Pt7Au2 intermetallic (P-31m), (2-1-11) facet
functional: r2SCAN+rVV10
electron work function: 5.74 eV

low-temperature Al11Mn4, (031) facet
functional: DFT-r2SCAN
electron work function: 4.16 eV

sodium palladium gold silicide (NaPd2AuSi2) (Imma), (101) facet
functional: DFT-r2SCAN
electron work function: 4.50 eV

LiMg3Ga3 intermetallic (C2/m), (010) facet
functional: DFT-r2SCAN
electron work function: 3.89 eV

scandium gallium sulfide (Sc3GaS) (Pnma), (203) facet
functional: DFT-r2SCAN
electron work function: 3.41 eV

HfAu intermetallic (Pm-3m), (310) facet
functional: DFT-PBEsol
electron work function: 4.18 eV

VCo4Ga3 intermetallic (I4/mmm), (114) facet
functional: DFT-r2SCAN
electron work function: 4.81 eV

YNi2Ga5 intermetallic (Immm), (100) facet, spin polarization neglected
functional: DFT-PBEsol
electron work function: 4.41 eV